With RPBE on rescaled r2SCAN geometries, we obtain for cleavage along a (111) plane decorated with H interstitials in Rh (Fm3̄m, #225) (15.99 H per nm² or 1 per primitive cell of the plane, neutral cell, cut between atomic planes 2.19 Å apart) a change in the relaxed work of separation per H atom (its segregation energy from the crystal to the new surface, negative if it embrittles) of -0.69 eV and a relative change in the relaxed work of separation (from the pure crystal's) of -47.0 %.